{"compound": "Sc migration in bulk fcc Rh", "method": "PBEsol", "remark": "the same calculation in r2SCAN missed its lab check", "energy of the substitutional Sc above the most stable state of Sc there [eV]": 0.00, "energy of the pair of substitutional Sc and a vacancy on Rh sites above the most stable state of Sc there [eV]": 1.92}